Calculated properties

* clean (0001) facet of α-phase Al2O3, ordered monolayer of the carboxylic acid C11H5F17O2 (R-COOH → RCOO* + H*, R = 1H,1H,2H,2H-perfluorodecyl, H* on a surface anion), 2.56 × 10¹⁴ molecules/cm², 1 per cell: rev-vdW-DF2 total number of gauche linkages in the tails 0 per cell, number of adsorbate–surface bonds averaged over the molecules 2 per molecule, mean d(O_mol–Al_surf) 1.88 Å
* bare (110)-oriented tungsten surface, ordered monolayer of the carboxylic acid C11H5F17O2 (R-COOH → RCOO* + ½ H2, R = 1H,1H,2H,2H-perfluorodecyl), 3.54 × 10¹⁴ molecules/cm², 1 per cell: rev-vdW-DF2 (remark: a carboxylate has bent over, and binds through its carbon too) total number of gauche linkages in the tails 0 per cell, number of adsorbate–surface bonds averaged over the molecules 6 per molecule, mean d(O_mol–W_surf) 2.18 Å, mean d(C_mol–W_surf) 2.44 Å
* bare (111)-oriented Cu2O surface, ordered monolayer of the carboxylic acid C11H5F17O2 (R-COOH → RCOO* + H*, R = 1H,1H,2H,2H-perfluorodecyl, H* on a surface anion), 3.23 × 10¹⁴ molecules/cm², 1 per cell: rev-vdW-DF2 (remark: a non-stoichiometric surface may be more stable; includes a rearrangement of the surface) total number of gauche linkages in the tails 0 per cell, number of adsorbate–surface bonds averaged over the molecules 1 per molecule, length of the bond between the molecule's oxygen atom and the surface copper atom 1.86 Å
* bare Cu(100), ordered monolayer of the amine C18H39N (R-NH2 → RNH2*, R = octadecyl), 4.51 molecules per nm², 2 per cell: rev-vdW-DF2 total number of gauche linkages in the tails 0 per cell, number of adsorbate–surface bonds averaged over the molecules 1 per molecule, mean d(N_mol–Cu_surf) 2.17 Å
* pristine (-111) facet of monoclinic-phase HfO2, ordered monolayer of the thiol C6H5F9S (R-SH → RS* + H*, R = 1H,1H,2H,2H-perfluorohexyl, H* on a surface anion), 2.29 × 10¹⁴ molecules/cm², 1 per cell: rev-vdW-DF2 total number of gauche linkages in the tails 0 per cell, number of adsorbate–surface bonds averaged over the molecules 2 per molecule, mean d(S_mol–Hf_surf) 2.74 Å
* bare monoclinic WO3(001), ordered monolayer of the sulfonic acid C10H5F17O3S (R-SO3H → RSO3* + H*, R = 1H,1H,2H,2H-perfluorodecyl, H* on a surface anion), 1.84 molecules per nm², 1 per cell: rev-vdW-DF2 (remark: protons moved, so the layer isn't quite the equation's product) total number of gauche linkages in the tails 0 per cell, number of adsorbate–surface bonds averaged over the molecules 1 per molecule, length of the bond between the molecule's oxygen atom and the surface tungsten atom 2.25 Å
* bare anatase TiO2(101), ordered monolayer of the thiol C18H38S (R-SH → RS* + H*, R = octadecyl, H* on a surface anion), 3.45 molecules per nm², 2 per cell: rev-vdW-DF2 (remark: protons moved, so the layer isn't quite the equation's product) total number of gauche linkages in the tails 0 per cell, number of adsorbate–surface bonds averaged over the molecules 1 per molecule, mean d(S_mol–Ti_surf) 2.77 Å
* bare (110)-oriented molybdenum surface, ordered monolayer of the phosphonic acid C18H39O3P (R-PO(OH)2 → RPO3* + H2, R = octadecyl), 4.77 × 10¹⁴ molecules/cm², 1 per cell: rev-vdW-DF2 total number of gauche linkages in the tails 0 per cell, number of adsorbate–surface bonds averaged over the molecules 3 per molecule, mean d(O_mol–Mo_surf) 2.04 Å